Computed values

formula & system & theory & remark & result \\
\hline
F-covered α-cristobalite SiO2(101), 4.9 F per nm² & ligand transfer F* + Hhfac → hfac* + HF, which hands hfac to a top Si atom (originally bonded to 3 O and 1 F), cell area 1.63 nm² & transition-state theory on ωB97M-V//r2SCAN+rVV10 & r2SCAN+rVV10 missed its lab check on barriers; the products lie above the transition state & log10 of the reaction rate per free site (s⁻¹) from the gas at 1 Torr and 150 °C -10.3; log10 of the reaction rate per free site (s⁻¹) from the gas at 1 Torr and 250 °C -8.6; log10 of the reaction rate per free site (s⁻¹) from the gas at 1 Torr and 350 °C -7.4; log10 of the first-order rate constant in s⁻¹ for reaction of the adsorbed reactant at 150 °C -3.1; log10 of the first-order rate constant in s⁻¹ for reaction of the adsorbed reactant at 250 °C -0.3; log10 of the first-order rate constant in s⁻¹ for reaction of the adsorbed reactant at 350 °C 1.5 \\
Si(111), with one H on each top Si atom & etch step (*Si)SiF3 + H2O(g) → *SiH + SiF3(OH)(g) (H2O breaking the last Si-Si back bond; once the site has reacted with 2 HF), 1.15 nm² cell & transition-state theory on RPBE//r2SCAN+rVV10 & r2SCAN+rVV10 missed its lab check on barriers; a lower path may exist & log10 of the reaction rate per free site (s⁻¹) from the gas at 1 Torr and 25 °C -27.6; log10 of the reaction rate per free site (s⁻¹) from the gas at 1 Torr and 250 °C -14.7; log10 of the reaction rate per free site (s⁻¹) from the gas at 1 Torr and 600 °C -7.8 \\
otherwise H-covered Ge(110) & reaction GeH3CH3(g) → GeH2CH3* + H* (dissociative adsorption) at two bonded surface atoms (bare Ge and bare Ge), 1.36 nm² cell & transition-state theory on HSE06-D3(BJ)//r2SCAN+rVV10 with a ωB97M-V cluster correction & r2SCAN+rVV10 missed its lab check on barriers & log10 of the reaction rate per free site in s⁻¹ from the gas at 1 Torr and 300 °C -2.0; log10 of the reaction rate per free site in s⁻¹ from the gas at 1 Torr and 400 °C -1.4; log10 of the reaction rate per free site in s⁻¹ from the gas at 1 Torr and 500 °C -1.0; log₁₀ of the first-order rate constant for reaction from the adsorbed state, in s⁻¹, at 300 °C 4.5; log₁₀ of the first-order rate constant for reaction from the adsorbed state, in s⁻¹, at 400 °C 5.7; log₁₀ of the first-order rate constant for reaction from the adsorbed state, in s⁻¹, at 500 °C 6.5 \\
H-covered Si(001)-2×1, with one C atom just under the site & reaction SiH4(g) + H* → SiH3* + H2(g) (exchange with a surface group; the molecule's Si atom gives one of its own H atoms to the leaving group, and takes the surface's) at a surface Si atom, surface supercell of 2.36 nm² & transition-state theory on ωB97M-V//r2SCAN+rVV10 & not checked against measurements & log10 of the reaction rate per free site in s⁻¹ from the gas at 1 Torr and 400 °C -11.8; log10 of the reaction rate per free site in s⁻¹ from the gas at 1 Torr and 600 °C -7.8; log10 of the reaction rate per free site in s⁻¹ from the gas at 1 Torr and 800 °C -5.3; log10 of the reaction rate per free site in s⁻¹ from the gas at 1 Torr and 1000 °C -3.5; log₁₀ of the first-order rate constant for reaction from the adsorbed state, in s⁻¹, at 400 °C -4.8; log₁₀ of the first-order rate constant for reaction from the adsorbed state, in s⁻¹, at 600 °C -0.6 \\
(2×1) Si0.5Ge0.5(100) with one hydrogen atom chemisorbed on each atom of the surface dimers & etch step (*Ge)2(*GeH)SiF + HF(g) → (*Ge)(*GeH)SiF2 + *GeH (HF breaking the Si-Ge back bond), central Si with r(Si–F) = 1.61 Å and r(Si–Ge) = 2.38, 2.39, 2.45 Å before reaction, scissile bond 2.39 Å, A_cell = 1.22 nm² & transition-state theory on RPBE//r2SCAN+rVV10 & r2SCAN+rVV10 missed its lab check on barriers; one random arrangement of the alloy & log10 of the reaction rate per free site in s⁻¹ from the gas phase at 1 Torr and 25 °C -20.3; log10 of the reaction rate per free site in s⁻¹ from the gas phase at 1 Torr and 250 °C -10.3; log10 of the reaction rate per free site in s⁻¹ from the gas phase at 1 Torr and 600 °C -4.9 \\
bare (0001) surface of β-Si3N4 & etch step CH3Cl(g) → CH3 (on 1 N) + Cl (on 1 Si) (CH3Cl breaking its C-Cl bond), cell area 1.50 nm² & transition-state theory on RPBE//r2SCAN+rVV10 & not checked against measurements; the surface is metastable, as it has a lower form & log10 of the reaction rate per free site (s⁻¹) from the gas at 1 Torr and 250 °C -7.2; log10 of the reaction rate per free site (s⁻¹) from the gas at 1 Torr and 600 °C -3.7; log10 of the first-order rate constant in s⁻¹ for reaction of the adsorbed reactant at 25 °C -7.0; log10 of the first-order rate constant in s⁻¹ for reaction of the adsorbed reactant at 250 °C 1.2; log10 of the first-order rate constant in s⁻¹ for reaction of the adsorbed reactant at 600 °C 5.6 \\
am-HfO2 with 6.7 F per nm² of surface & ligand transfer F* + BCl3 → Cl* + BFCl2, which hands Cl to a top Hf atom (originally bonded to 5 F and 1 O), cell area 1.19 nm² & transition-state theory on rev-vdW-DF2//r2SCAN+rVV10 & r2SCAN+rVV10 missed its lab check on barriers; a higher saddle may lie on the way; a lower path may exist; much of the barrier may be the way back from a partly reacted state; one patch of a glass that a learned potential made; the barrier may be largely the molecule's release from another site; the surface is metastable, as it has a lower form & log10 of the reaction rate per free site (s⁻¹) from the gas at 1 Torr and 150 °C 0.6; log10 of the reaction rate per free site (s⁻¹) from the gas at 1 Torr and 250 °C 0.7; log10 of the reaction rate per free site (s⁻¹) from the gas at 1 Torr and 350 °C 0.9; log10 of the first-order rate constant in s⁻¹ for reaction of the adsorbed reactant at 150 °C 1.3; log10 of the first-order rate constant in s⁻¹ for reaction of the adsorbed reactant at 250 °C 3.7; log10 of the first-order rate constant in s⁻¹ for reaction of the adsorbed reactant at 350 °C 5.3 \\